Simulation summary

monoclinic C₁₂H₁₂CoN₄O₄ (space group C2/c); r2SCAN+rVV10; average QTAIM atomic volume of Co 9.7 Å3; average QTAIM atomic volume of C 9.8 Å3; average QTAIM atomic volume of N 14.9 Å3; average QTAIM atomic volume of H 5.2 Å3
orthorhombic CoNi₅Pt₆ (space group Cmmm); r2SCAN; average QTAIM atomic volume of Co 9.7 Å3; average QTAIM atomic volume of Ni 9.9 Å3; average QTAIM atomic volume of Pt 16.5 Å3
NpN (space group Fm-3m); r2SCAN; average QTAIM atomic volume of Np 18.3 Å3; average QTAIM atomic volume of N 12.8 Å3
monoclinic Na₂MgPaTe₄ (space group P2/m); r2SCAN+rVV10; average QTAIM atomic volume of Na 10.1 Å3; average QTAIM atomic volume of Mg 7.1 Å3; average QTAIM atomic volume of Pa 23.1 Å3; average QTAIM atomic volume of Te 48.7 Å3
rhombohedral Ba₂IrGa₂ (space group R-3m); r2SCAN+rVV10; average QTAIM atomic volume of Ba 42.5 Å3; average QTAIM atomic volume of Ir 28.4 Å3; average QTAIM atomic volume of Ga 20.8 Å3
trigonal RbYScBr₆ (space group P-31c); r2SCAN+rVV10; average QTAIM atomic volume of Rb 29.5 Å3; average QTAIM atomic volume of Y 15.0 Å3; average QTAIM atomic volume of Sc 12.6 Å3; average QTAIM atomic volume of Br 42.0 Å3
UFe5Si3 (space group P4/mmm); r2SCAN; average QTAIM atomic volume of U 19.7 Å3; average QTAIM atomic volume of Fe 11.6 Å3; average QTAIM atomic volume of Si 14.7 Å3
EuRh3C (space group Pm-3m); r2SCAN; average QTAIM atomic volume of Eu 15.6 Å3; average QTAIM atomic volume of Rh 16.5 Å3; average QTAIM atomic volume of C 8.0 Å3
cubic Cs₂RbMgF₆ (space group Fm-3m); r2SCAN; average QTAIM atomic volume of Cs 36.0 Å3; average QTAIM atomic volume of Rb 23.4 Å3; average QTAIM atomic volume of Mg 4.3 Å3; average QTAIM atomic volume of F 16.6 Å3
tetragonal Ca₃La (space group P4/nmm); r2SCAN; average QTAIM atomic volume of Ca 39.2 Å3; average QTAIM atomic volume of La 50.4 Å3
orthorhombic Ce₃NiPt₂Pb₂Sn (space group Amm2); r2SCAN; average QTAIM atomic volume of Ce 20.9 Å3; average QTAIM atomic volume of Ni 16.3 Å3; average QTAIM atomic volume of Pt 27.2 Å3; average QTAIM atomic volume of Pb 26.6 Å3; average QTAIM atomic volume of Sn 23.6 Å3
tetragonal PuNF (space group P4/nmm); r2SCAN; average QTAIM atomic volume of Pu 16.7 Å3; average QTAIM atomic volume of N 13.0 Å3; average QTAIM atomic volume of F 12.8 Å3
rhombohedral PuHIBr (space group R3m); r2SCAN+rVV10; average QTAIM atomic volume of Pu 19.9 Å3; average QTAIM atomic volume of H 7.5 Å3; average QTAIM atomic volume of I 40.6 Å3; average QTAIM atomic volume of Br 34.3 Å3
triclinic KF₅ (space group P-1); r2SCAN; average QTAIM atomic volume of K 20.0 Å3; average QTAIM atomic volume of F 14.2 Å3
Pb2CuPuS5 (space group Cmc21); r2SCAN; average QTAIM atomic volume of Pb 24.1 Å3; average QTAIM atomic volume of Cu 12.8 Å3; average QTAIM atomic volume of Pu 18.4 Å3; average QTAIM atomic volume of S 26.5 Å3
orthorhombic Ni₂Pd₃Zn (space group Cmmm); r2SCAN; average QTAIM atomic volume of Ni 10.9 Å3; average QTAIM atomic volume of Pd 15.8 Å3; average QTAIM atomic volume of Zn 10.8 Å3
tetragonal Cs₂NbI₂Br₄ (space group I4/mmm); r2SCAN+rVV10; average QTAIM atomic volume of Cs 38.0 Å3; average QTAIM atomic volume of Nb 13.9 Å3; average QTAIM atomic volume of I 46.1 Å3; average QTAIM atomic volume of Br 37.8 Å3
tetragonal Cs₂OsBr₂Cl₄ (space group I4/mmm); r2SCAN+rVV10; average QTAIM atomic volume of Cs 35.3 Å3; average QTAIM atomic volume of Os 14.3 Å3; average QTAIM atomic volume of Br 34.4 Å3; average QTAIM atomic volume of Cl 29.6 Å3
CrCo (space group Pm-3m); r2SCAN; average QTAIM atomic volume of Cr 10.2 Å3; average QTAIM atomic volume of Co 12.6 Å3
monoclinic Na₂CrPuS₄ (space group P2/m); r2SCAN; average QTAIM atomic volume of Na 9.2 Å3; average QTAIM atomic volume of Cr 10.9 Å3; average QTAIM atomic volume of Pu 19.3 Å3; average QTAIM atomic volume of S 29.4 Å3
tetragonal CoPd₁₂Cu₃ (space group P4/mmm); r2SCAN; average QTAIM atomic volume of Co 10.9 Å3; average QTAIM atomic volume of Pd 15.2 Å3; average QTAIM atomic volume of Cu 11.2 Å3
tetragonal Tl₂BaPaF₈ (space group I-4m2); r2SCAN; average QTAIM atomic volume of Tl 29.0 Å3; average QTAIM atomic volume of Ba 24.9 Å3; average QTAIM atomic volume of Pa 16.9 Å3; average QTAIM atomic volume of F 15.5 Å3
hexagonal Eu₂Ni₂Br (space group P-6m2); r2SCAN; average QTAIM atomic volume of Eu 21.8 Å3; average QTAIM atomic volume of Ni 19.6 Å3; average QTAIM atomic volume of Br 35.8 Å3
cubic CoFeCr₄S₈ (space group F-43m); r2SCAN; average QTAIM atomic volume of Co 13.2 Å3; average QTAIM atomic volume of Fe 13.1 Å3; average QTAIM atomic volume of Cr 9.6 Å3; average QTAIM atomic volume of S 22.6 Å3